Compound; System; Theory; Hirshfeld atomic charge of Pd [e]; Hirshfeld spin on Pd
gaseous PdCpH⁺; doublet, rearranged, cation of: (cyclopentadienyl)hydridopalladium; ωB97X-D3(BJ); 0.69; 0.65